r²SCAN+U predicts that spinel MnIn2O4 has a net magnetization of 0.0 μ_B/atom. HSE06 predicts that Ho3O3(AsO4) in C2/m (remark: 4f levels left out) has a calculated Eg^dir of 5.60 eV. AMSET (on r²SCAN's bands) gives wurtzite cadmium(II) selenide (wavelength: 630, thickness: 500, diameter: 5, bias: 0, gap: HSE06, bands: semilocal) a μn (photodiode) of 493.4 cm²/(V s) and a hole drift mobility in the photodiode of 17.8 cm²/(V s). r2SCAN predicts that Ta2Ru4ZnSn(111) in P4/mmm has a WF of 4.0 eV. r²SCAN+U gives CuAu2O4 in P21/c a formation energy of -0.4 eV atom⁻¹. r2SCAN predicts that zinc diarsenide in C2221 has a formation energy of -0.2 eV atom⁻¹. As measured, ZnAs2 (P21/c) has a formation enthalpy of -41.8 kJ/mol (single crystal, 298.15 K). a fit to the RPA's screening (on r²SCAN's bands) gives bismuth sesquioxide in I-43d an inverse screening length of 1.19 Å⁻¹. r2SCAN predicts that the (110) surface of Cs2NaP3O6S3 in P213 has a surface energy of 0.1 J/m².